With WC, we obtain for Mg$_2$STe(11$\bar{2}$0) surface [R3m, #160] (12.8 Å thin film) (remark: doubtful: it includes the strain energy of another functional's geometry) a surface formation energy of 0.39 J m-2.

Calculations on SnGeBi$_2$Se$_5$(010) surface [Cm, #8] (5.8 Å thin film) with LDA (remark: doubtful: it includes the strain energy of another functional's geometry) yield a surface formation energy of 0.20 J m-2.

Calculations on IrGe(100) surface [Pnma, #62] (5.6 Å thin film) with PBEsol yield a surface formation energy of 2.37 J m-2.

With r2SCAN, we obtain for MgLaYAl(110) surface [F$\bar{4}$3m, #216] (5.3 Å thin film) a surface formation energy of 1.02 J m-2.

With r2SCAN, we obtain for the (110) surface of RuCoCu2 [P4/mmm] (5.3 Å film) (remark: doubtful: the cell isn't fully relaxed) a surface formation energy of 2.12 J m-2.

With PET-OMAD-S (machine-learned potential), we obtain for TiNb$_4$Ge$_3$(101) surface [I4/mcm, #140] (6.7 Å thin film) a surface formation energy of 2.02 J m-2.

With PET-OMat-S (machine-learned potential), we obtain for La$_2$ScGe$_2$(100) surface [P4/mbm, #127] (14.9 Å thin film) a surface formation energy of 1.08 J m-2.

Calculations on Ag$_2$InGaTe$_4$(100) surface [I$\bar{4}$2m, #121] (9.4 Å thin film) with r2SCAN+D3(BJ)-ATM (remark: doubtful: it includes the strain energy of another functional's geometry) yield a surface formation energy of 0.60 J m-2.

With r2SCAN, we obtain for BeCd$_4$Te$_5$(100) surface [Imm2, #44] (4.4 Å thin film) a surface formation energy of 0.22 J m-2.

Calculations on the (100) surface of Hg2ZnTe3 [I-4m2] (11.2 Å film) with TM (remark: doubtful: it includes the strain energy of another functional's geometry) yield a surface formation energy of 0.23 J m-2.

With PBEsol, we obtain for YScPd$_2$Ga$_2$(10$\bar{1}$0) surface [P$\bar{3}$m1, #164] (11.4 Å thin film) a surface formation energy of 1.86 J m-2.

Calculations on RuIr$_3$(110) surface [P4/mmm, #123] (7.6 Å thin film) with r2SCAN yield a surface formation energy of 3.26 J m-2.

Calculations on TaW$_6$(10$\bar{1}$0) surface [R$\bar{3}$, #148] (6.8 Å thin film) with HSE06 (remark: doubtful: it includes the strain energy of another functional's geometry) yield a surface formation energy of 3.94 J m-2.

Calculations on Nb$_5$W$_4$Mo(110) surface [P4/mmm, #123] (6.8 Å thin film) with PET-OMAD-S (machine-learned potential) yield a surface formation energy of 2.86 J m-2.

Calculations on the (11-20) surface of BaSrRhGe [R3m] (8.6 Å film) with PBEsol yield a surface formation energy of 0.62 J m-2.

With r2SCAN, we obtain for the (010) surface of ScTiIr [Pnma] (8.6 Å film) a surface formation energy of 1.93 J m-2.

Calculations on NbW$_3$Mo$_8$(010) surface [Cmmm, #65] (14.1 Å thin film) with r2SCAN+SOC yield a surface formation energy of 3.68 J m-2.

With r2SCAN+SOC, we obtain for Rh$_2$AsSb(001) surface [P2$_1$/c, #14] (8.7 Å thin film) (remark: doubtful: it includes the strain energy of another functional's geometry) a surface formation energy of 1.49 J m-2.

Calculations on the (11-20) surface of SrRuOsO6 [P312] (10.5 Å film) with SevenNet-l3i5 (machine-learned potential) yield a surface formation energy of 0.64 J m-2.

Calculations on the (100) surface of Zn5Se2Te3 [Imm2] (8.3 Å film) with rMS-RPBEl (remark: doubtful: it includes the strain energy of another functional's geometry) yield a surface formation energy of 0.18 J m-2.

With PET-OMat-S (machine-learned potential), we obtain for Hg$_3$STe$_2$(100) surface [Imm2, #44] (8.9 Å thin film) a surface formation energy of 0.09 J m-2.

With r2SCAN, we obtain for Ba$_2$HgAsSb(100) surface [P2$_1$/m, #11] (15.3 Å thin film) a surface formation energy of 0.31 J m-2.

With HSE06, we obtain for Ag$_4$CuAl$_3$(110) surface [P2/m, #10] (12.3 Å thin film) (remark: doubtful: it includes the strain energy of another functional's geometry) a surface formation energy of 0.81 J m-2.

Calculations on MgAu$_2$Sn(110) surface [Fm$\bar{3}$m, #225] (9.5 Å thin film) with HSE06 (remark: doubtful: it includes the strain energy of another functional's geometry) yield a surface formation energy of 0.53 J m-2.